Simulation summary

ordered Mg0.5Zn0.5Ga3 in #123 by DFT (r2SCAN) => mean Bader effective charge Q_B of Mg 1.56 e, mean Bader effective charge Q_B of Zn 0.13 e, mean Bader effective charge Q_B of Ga -0.28 e
BaAg2InTe4 in I-42m by r²SCAN+rVV10 => mean Bader effective charge Q_B of Ag 0.19 e, mean Bader effective charge Q_B of Ba 1.43 e, mean Bader effective charge Q_B of In 0.80 e, mean Bader effective charge Q_B of Te -0.65 e
C30H30Er2N2O16 in #2 by r²SCAN+rVV10 => mean Bader effective charge Q_B of N -1.31 e, mean Bader effective charge Q_B of H 0.15 e, mean Bader effective charge Q_B of Er 2.30 e, mean Bader effective charge Q_B of C 0.46 e, mean Bader effective charge Q_B of O -1.28 e
TbPaGe2O8 in #119 by DFT (r2SCAN) => mean Bader effective charge Q_B of Tb 2.28 e, mean Bader effective charge Q_B of Pa 3.12 e, mean Bader effective charge Q_B of Ge 2.47 e, mean Bader effective charge Q_B of O -1.29 e
K4W2O6S2·3H2O in #15 by DFT (r2SCAN) => mean Bader effective charge Q_B of K 0.88 e, mean Bader effective charge Q_B of W 2.67 e, mean Bader effective charge Q_B of O -1.16 e, mean Bader effective charge Q_B of H 0.61 e, mean Bader effective charge Q_B of S -1.02 e
Nb3Te5 in #1 by r²SCAN+rVV10 => mean Bader effective charge Q_B of Nb 1.13 e, mean Bader effective charge Q_B of Te -0.68 e
AgMnP2Se6 in #5 by r²SCAN+rVV10 => mean Bader effective charge Q_B of Ag 0.39 e, mean Bader effective charge Q_B of Mn 1.17 e, mean Bader effective charge Q_B of P 0.41 e, mean Bader effective charge Q_B of Se -0.40 e
Na3Tl3MnI8 in #166 by r²SCAN+U+rVV10 => mean Bader effective charge Q_B of Na 0.86 e, mean Bader effective charge Q_B of Tl 0.60 e, mean Bader effective charge Q_B of Mn 1.24 e, mean Bader effective charge Q_B of I -0.70 e
Zr2CoNi in #2 by DFT (r2SCAN) => mean Bader effective charge Q_B of Zr 1.32 e, mean Bader effective charge Q_B of Co -1.37 e, mean Bader effective charge Q_B of Ni -1.28 e
Y3Co7Cu2 in R-3m by DFT (r2SCAN) => mean Bader effective charge Q_B of Y 1.55 e, mean Bader effective charge Q_B of Co -0.54 e, mean Bader effective charge Q_B of Cu -0.43 e
SrCo2Al9 in #191 by DFT (r2SCAN) => mean Bader effective charge Q_B of Sr 1.37 e, mean Bader effective charge Q_B of Co -5.25 e, mean Bader effective charge Q_B of Al 1.02 e
RbHgBrF2 in P21/m by r²SCAN+rVV10 => mean Bader effective charge Q_B of Rb 0.88 e, mean Bader effective charge Q_B of Hg 1.08 e, mean Bader effective charge Q_B of Br -0.45 e, mean Bader effective charge Q_B of F -0.75 e
La6PtP2Se3 in #12 by r²SCAN+rVV10 => mean Bader effective charge Q_B of La 1.62 e, mean Bader effective charge Q_B of Pt -1.82 e, mean Bader effective charge Q_B of P -1.84 e, mean Bader effective charge Q_B of Se -1.41 e
CaScNi4 in #216 by DFT (r2SCAN) => mean Bader effective charge Q_B of Ca 1.22 e, mean Bader effective charge Q_B of Sc 1.49 e, mean Bader effective charge Q_B of Ni -0.68 e
UHBr6 in P-1 by r²SCAN+rVV10 => mean Bader effective charge Q_B of U 2.25 e, mean Bader effective charge Q_B of H 0.29 e, mean Bader effective charge Q_B of Br -0.42 e
HfTa6Mo2 in #12 by DFT (r2SCAN) => mean Bader effective charge Q_B of Hf 1.05 e, mean Bader effective charge Q_B of Ta 0.09 e, mean Bader effective charge Q_B of Mo -0.79 e
RbAgAuBr6 in P1 by r²SCAN+rVV10 => mean Bader effective charge Q_B of Rb 0.86 e, mean Bader effective charge Q_B of Ag 0.62 e, mean Bader effective charge Q_B of Au 0.55 e, mean Bader effective charge Q_B of Br -0.34 e
LaSc2Au4Zn in #166 by DFT (r2SCAN) => mean Bader effective charge Q_B of La 1.65 e, mean Bader effective charge Q_B of Sc 1.64 e, mean Bader effective charge Q_B of Au -1.30 e, mean Bader effective charge Q_B of Zn 0.28 e
BaCa2Ga2Al2 in #166 by DFT (r2SCAN) => mean Bader effective charge Q_B of Ba 1.18 e, mean Bader effective charge Q_B of Ca 1.24 e, mean Bader effective charge Q_B of Ga -2.04 e, mean Bader effective charge Q_B of Al 0.21 e
Ba2InPbP in #11 by r²SCAN+rVV10 => mean Bader effective charge Q_B of Ba 1.31 e, mean Bader effective charge Q_B of In 0.01 e, mean Bader effective charge Q_B of Pb -1.07 e, mean Bader effective charge Q_B of P -1.56 e
MgNi4P2 in #136 by DFT (r2SCAN) => mean Bader effective charge Q_B of Mg 1.68 e, mean Bader effective charge Q_B of Ni -0.04 e, mean Bader effective charge Q_B of P -0.77 e
MnSn2S4 in Imma by DFT (r2SCAN) => mean Bader effective charge Q_B of Mn 1.29 e, mean Bader effective charge Q_B of Sn 1.29 e, mean Bader effective charge Q_B of S -0.97 e
Cs2SbH in #62 by r²SCAN+rVV10 => mean Bader effective charge Q_B of Cs 0.72 e, mean Bader effective charge Q_B of Sb -1.00 e, mean Bader effective charge Q_B of H -0.44 e
RbI4Br in #2 by r²SCAN+rVV10 => mean Bader effective charge Q_B of Rb 0.85 e, mean Bader effective charge Q_B of I -0.11 e, mean Bader effective charge Q_B of Br -0.41 e
CaMnGe2O7 in #5 by r²SCAN+U => mean Bader effective charge Q_B of Ca 1.62 e, mean Bader effective charge Q_B of Mn 2.10 e, mean Bader effective charge Q_B of Ge 2.49 e, mean Bader effective charge Q_B of O -1.24 e
La2Pt3AlSi4 in #115 by DFT (r2SCAN) => mean Bader effective charge Q_B of La 1.58 e, mean Bader effective charge Q_B of Pt -1.83 e, mean Bader effective charge Q_B of Al 1.66 e, mean Bader effective charge Q_B of Si 0.17 e
Zr3RhO in #63 by DFT (r2SCAN) => mean Bader effective charge Q_B of Zr 1.31 e, mean Bader effective charge Q_B of Rh -2.41 e, mean Bader effective charge Q_B of O -1.52 e
Zr2V3Si4 in #14 by DFT (r2SCAN) => mean Bader effective charge Q_B of Zr 1.42 e, mean Bader effective charge Q_B of V 0.82 e, mean Bader effective charge Q_B of Si -1.32 e
Sc6PdAl3 in #11 by DFT (r2SCAN) => mean Bader effective charge Q_B of Sc 1.25 e, mean Bader effective charge Q_B of Pd -2.32 e, mean Bader effective charge Q_B of Al -1.73 e
La2Ir4InGe3 in P-4m2 by DFT (r2SCAN) => mean Bader effective charge Q_B of La 1.65 e, mean Bader effective charge Q_B of Ir -1.12 e, mean Bader effective charge Q_B of In 0.56 e, mean Bader effective charge Q_B of Ge 0.21 e
Ba4IrAg2 in #12 by DFT (r2SCAN) => mean Bader effective charge Q_B of Ba 0.95 e, mean Bader effective charge Q_B of Ir -1.95 e, mean Bader effective charge Q_B of Ag -0.93 e
InZrTe2 in R3m by r²SCAN+rVV10 => mean Bader effective charge Q_B of In 0.46 e, mean Bader effective charge Q_B of Zr 1.62 e, mean Bader effective charge Q_B of Te -1.04 e